At the r2SCAN level, Mn2Co5Sn in P4/mmm shows a volume of 12.5 Å³ per atom.
At the r2SCAN level, RbSiB3 in R-3m shows a volume of 13.8 Å³ per atom.